Simulation summary

When diethyl sulfide adsorbed on bare Mo(110) (1.12 nm² cell) is calculated with r²SCAN+rVV10, the molecular adsorption energy (negative if bound) is -2.35 eV.
We ran rev-vdW-DF2//r²SCAN+rVV10 on Mo(CO)6 adsorbed on a full inhibitor layer of CF3COOH (bound by CF3COOH + OH* → C2O2F3* + H2O; 3.4 per nm²), less one molecule per cell, on amorphous SiO2 surface with an OH density of 4.1 nm⁻² (A = 1.45 nm² per cell) (remark: not checked against measurements; one patch of a glass that a learned potential made; the slab has a lower form) and found that its molecular adsorption energy (negative if bound) is -0.50 eV.